Simulation summary

Task: estimate the r²SCAN+U result for trigonal Mn4Sb2O9 in P3c1.
Answer: total magnetic moment per atom 0.00 μB/atom

Task: estimate the r²SCAN result for the (210) surface of Zn6PdO8 in Fm-3m (remark: may be polar).
Answer: specific surface energy 1.37 J/m^2

Task: estimate the HSE result for Mg4InAsTe4 in Cmc21.
Answer: calculated min. direct gap 2.56 eV, density 4.05 g/cc and energy above the lowest-energy combination of other phases 32 meV/atom

Q: What does r²SCAN+rVV10 give for ScGe2VSe6 in F222?
A: The density is 4.96 g/cc, the cohesive energy Ec is 4.15 eV/atom and the electronic density of states at the Fermi level N(EF) is 0.238 per eV per atom.

Q: What does r²SCAN give for orthorhombic CsSr3Ge4 (cesium strontium germanide) in Pmmn?
A: The calculated electronic band gap is 0.00 eV.

Task: estimate the r²SCAN+rVV10 result for a (10-14)-oriented rhombohedral PtRuP8F24 surface in R3m.
Answer: specific surface energy 0.11 J/m^2

Task: estimate the r²SCAN result for monoclinic LaV3O9 (lanthanum vanadium oxide) in P21/m.
Answer: elongation of the crystal's equilibrium form 1.03, flatness of the Wulff polyhedron 1.4, fractional area of the dominant set of symmetry-equivalent faces on the Wulff polyhedron 32 %, Wulff-averaged surface energy 0.48 J/m^2, ΔEf (5 nm particle) -2.782 eV/atom and equilibrium morphology sphericity 0.89

Q: What does r²SCAN give for rhombohedral Hf5CN4 in R-3m?
A: The bulk elastic modulus is 273 GPa.